According to mBEEF, In2GaP3 in I-4m2 (under biaxial strain of -0.75% in the (001) plane) has a volume of 24 Å³ per atom.
According to PBE0+SOC, Cd2Zn3S4Se in I-4m2 has a volume of 23 Å³ per atom.
At the r²SCAN+rVV10 level, FePt2Rh in I-4m2 (P = 4 GPa) shows a volume of 14 Å³ per atom.
At the rVV10 level, C2N2 in Pbca (P = 2 GPa) shows a volume of 14 Å³ per atom.
At the r²SCAN+D3(BJ) level, HgTeSeS in C2/m shows a volume of 26 Å³ per atom.
At the r2SCAN level, ZnCd3SSeTe2 in Cm shows a volume of 29 Å³ per atom.
At the r²SCAN+SOC level, GaAl2BSb4 in Pm shows a volume of 26 Å³ per atom.
At the PBEsol level, Pb2CrSbO6 in C2/m shows a volume of 12 Å³ per atom.